First-principles data

DD-r2SCANH with spin-orbit coupling run on Ga2Ge2O7 [P21/c] finished: theoretical VBM–CBM gap = 6.10 eV
evGW0 run on SF6 [C2/m] finished: theoretical VBM–CBM gap = 13.51 eV
HSE06 run on kesterite Cu2ZnSiTe4 finished: theoretical VBM–CBM gap = 1.27 eV [measured: Cu2ZnSiTe4 (tetragonal, I-42m): band gap 1.47 eV]
PBEsol run on Sr2Co4GaSi3 [P4mm] finished: theoretical VBM–CBM gap = 0.00 eV